DFT results

r²SCAN+rVV10 run on In0.33Ga0.26Sn0.22Zn0.19O1.515 glass (remark: a learned potential made the glass; this method failed its lab check; its conductivities tend to be low) finished: κAF at 100 K = 0.444 W m⁻¹ K⁻¹, κAF at 150 K = 0.583 W m⁻¹ K⁻¹, κAF at 200 K = 0.679 W m⁻¹ K⁻¹, κAF at 250 K = 0.744 W m⁻¹ K⁻¹, κAF at 400 K = 0.846 W m⁻¹ K⁻¹, κAF at 500 K = 0.876 W m⁻¹ K⁻¹
r²SCAN+rVV10 run on Al0.7Mg0.3O1.35 glass (remark: a learned potential made the glass; this method failed its lab check; its conductivities tend to be low) finished: κAF at 600 K = 1.84 W m⁻¹ K⁻¹
r²SCAN+rVV10 run on amorphous Nb72Ge14Zr14 oxide (remark: a learned potential made the glass; this method failed its lab check; its conductivities tend to be low) finished: κAF at 100 K = 0.399 W m⁻¹ K⁻¹, κAF at 150 K = 0.540 W m⁻¹ K⁻¹, κAF at 200 K = 0.639 W m⁻¹ K⁻¹, κAF at 250 K = 0.710 W m⁻¹ K⁻¹, κAF at 400 K = 0.830 W m⁻¹ K⁻¹, κAF at 500 K = 0.869 W m⁻¹ K⁻¹
r²SCAN+rVV10 run on amorphous Sn65Zn22W13 oxide (remark: a learned potential made the glass; this method failed its lab check; its conductivities tend to be low) finished: κAF at 600 K = 0.849 W m⁻¹ K⁻¹
r²SCAN+rVV10 run on Ge0.5Pb0.5O1.5 glass (remark: a learned potential made the glass; this method failed its lab check; its conductivities tend to be low) finished: κAF at 600 K = 0.444 W m⁻¹ K⁻¹
r²SCAN+rVV10 run on Al0.65Si0.19La0.16O1.595 glass (remark: a learned potential made the glass; this method failed its lab check; its conductivities tend to be low) finished: κAF at 100 K = 0.429 W m⁻¹ K⁻¹, κAF at 150 K = 0.644 W m⁻¹ K⁻¹, κAF at 200 K = 0.805 W m⁻¹ K⁻¹, κAF at 250 K = 0.923 W m⁻¹ K⁻¹, κAF at 400 K = 1.12 W m⁻¹ K⁻¹, κAF at 500 K = 1.19 W m⁻¹ K⁻¹
r²SCAN+rVV10 run on Ge0.34Te0.45Se0.21 glass (remark: a learned potential made the glass; this method failed its lab check; its conductivities tend to be low) finished: κAF at 100 K = 0.131 W m⁻¹ K⁻¹, κAF at 150 K = 0.137 W m⁻¹ K⁻¹, κAF at 200 K = 0.139 W m⁻¹ K⁻¹, κAF at 250 K = 0.140 W m⁻¹ K⁻¹, κAF at 400 K = 0.141 W m⁻¹ K⁻¹, κAF at 500 K = 0.142 W m⁻¹ K⁻¹
r²SCAN+rVV10 run on Ge0.09As0.47Te0.44 glass (remark: a learned potential made the glass; this method failed its lab check; its conductivities tend to be low) finished: κAF at 600 K = 0.136 W m⁻¹ K⁻¹
r²SCAN+rVV10 run on amorphous Si89C6N5 at 2.272 g/cm³ (remark: a learned potential made the glass; this method failed its lab check; its conductivities tend to be low) finished: κAF at 100 K = 0.432 W m⁻¹ K⁻¹, κAF at 150 K = 0.574 W m⁻¹ K⁻¹, κAF at 200 K = 0.654 W m⁻¹ K⁻¹, κAF at 250 K = 0.702 W m⁻¹ K⁻¹, κAF at 400 K = 0.763 W m⁻¹ K⁻¹, κAF at 500 K = 0.780 W m⁻¹ K⁻¹
r²SCAN+rVV10 run on Si0.71P0.15Mg0.14O1.935 glass (remark: a learned potential made the glass; this method failed its lab check; its conductivities tend to be low) finished: κAF at 600 K = 1.10 W m⁻¹ K⁻¹
r²SCAN+rVV10 run on amorphous Si33H28N28C11 at 2.725 g/cm³ (remark: a learned potential made the glass; this method failed its lab check; its conductivities tend to be low) finished: κAF at 600 K = 1.43 W m⁻¹ K⁻¹
r²SCAN+rVV10 run on amorphous Al57Ca43 oxide (remark: a learned potential made the glass; this method failed its lab check; its conductivities tend to be low) finished: κAF at 600 K = 1.25 W m⁻¹ K⁻¹